Calculated properties

Compound & Symmetry & System & experimental value & Method & Remark & Result \\
\hline
Fe$_{3}$Ni$_{7}$ & C2/m, monoclinic & +3% (001) biaxial strain & - & HSE03 & - & calculated band gap 0.00 eV \\
LaYbH$_{2}$O$_{4}$ & Pm, monoclinic & -1.6% (100) biaxial strain & - & RS-DDH & 4f levels left out & calculated smallest direct gap 6.362 eV; median energy of the optical transitions 12.48 eV \\
K$_{2}$Al$_{2}$O$_{2}$TeS & Pmm2, orthorhombic & - & - & r2SCAN meta-GGA & - & density of states within about 0.2 eV of the Fermi level 0.164 states/eV per atom \\
CaSe$_{2}$ & Pnnm, orthorhombic & - & - & HSE06 hybrid DFT & - & density 3.739 g/cm³; mean distance to the nearest neighbour 2.567 Å; lattice constant a 5.524 Å; lattice constant b 7.075 Å; lattice constant c 4.500 Å; mean distance from the Ca site to its 6 nearest neighbours 2.980 Å \\
CsCd4Bi3 & P4/mmm & - & - & r2SCAN meta-GGA & - & volume 34.3 Å³/atom \\
Zr$_{3}$Pt$_{2}$NiSi$_{3}$ & P3m1, trigonal & at the lattice parameters of Ti$_{3}$Pt$_{2}$NiSi$_{3}$ & - & HSE06 hybrid DFT & - & calculated smallest direct gap 1.831 eV; hole mass (harmonic mean over directions) 1.290 m_e \\
PdNiSn & P4/nmm & - & - & vdW-DF2 & without LO-TO splitting & top optical phonon 192 cm-1 \\
α-rhombohedral boron & - & +0.8% (11$\bar{2}$0) biaxial strain & unstrained B (β-rhombohedral, R-3m): electron mass = 4.5 m_e & r2SCAN meta-GGA & - & mean electron mass 0.61 m_e \\